DFT results

crystal & space group & system & theory & result \\
\hline
rhombohedral Ge3O12Pb3W & R3 & -1% biaxial strain in the (0001) plane & PET-OMat-S (machine-learned potential) & E(ε) − E(0) 0.561 meV per atom; mean in-plane stress σ∥ (positive = tensile) -0.480 GPa \\
Sb4STe5 & Pm & - & PET-OMat-S+D3(BJ) (machine-learned potential) & VRH shear modulus G 18.16 GPa; E_VRH 46.52 GPa \\
F3Ti & - & two-dimensional (2D) nanosheet & WC & N(E) within ~0.2 eV of EF 0.991 states/eV per atom; near-EF spin polarization 100 %; largest atomic spin magnetic moment 0.723 μB \\
rhombohedral AgNiRu2 & R-3m & - & PBEsol & N(E) within ~0.2 eV of EF 1.318 states/eV per atom; average vF 3.093 10⁵ m/s; direction-averaged Drude plasma frequency 6.326 eV; intraband plasma frequency ωp (E ∥ ab) 7.054 eV; intraband plasma energy for polarisation parallel to the c axis 4.532 eV; mean ρ0 × λ over crystal directions 5.771 10⁻¹⁶ Ω m² \\
trigonal Al2AsGaP2 & P3m1 & -3% biaxial strain in the (10-10) plane & PBE & mh* (harmonic average over directions) 0.215 m_0; E(ε) − E(0) 20.16 meV per atom; mean in-plane stress σ∥ (positive = tensile) -5.044 GPa \\
Li2Ni2TeO6 & C2/m & - & PBE+U & lattice constant a 5.286 Å; cell length b 8.942 Å; length of lattice vector c 5.238 Å; β angle of the conventional unit cell 110.1 ° \\
Mg2SnS4 & Pnma & - & LDA & me* 0.24 m_0 \\
orthorhombic InLiS2 & Pmmm & - & PET-OMAD-S (machine-learned potential) & enthalpy of formation -0.61 eV per atom \\
trigonal ordered Sc0.25In0.5Ga0.25N & P3m1 & - & r2SCAN & computed minimum direct energy gap 0.984 eV \\
tetragonal LaOCl & P4/nmm & -1.5% biaxial strain in the (001) plane & CHGNet 0.3.0+D3(BJ) (machine-learned potential) & E(ε) − E(0) 2.355 meV per atom; mean in-plane stress σ∥ (positive = tensile) -1.387 GPa \\
cubic CdF3Rb & Pm-3m & - & TPSS & computed bandgap energy 3.58 eV \\
rhombohedral BrIn2N & R3m & at 1 GPa & PBE & volume 24.6 Å³ per atom \\